First-principles data

Formula  Symmetry  Theory  ΔE_f [eV per atom]
SrPd12  I4/mmm  r2SCAN meta-GGA  -0.13
hexagonal Sr₂Cu₆As₃  No. 189  r2SCAN meta-GGA  -0.46
monoclinic Li₂VF₅  No. 15  r2SCAN+U  -3.20
Ba3ZnPu2O9  P-3m1  r2SCAN meta-GGA  -2.94
ErHO  F-43m  r2SCAN meta-GGA  -2.56
tetragonal CaY₂AlO  No. 123  r2SCAN meta-GGA  -1.46
MgZrWO6  P42nm  r2SCAN meta-GGA  -2.94
tetragonal Y₅Pd₄Ga  No. 123  r2SCAN meta-GGA  -0.84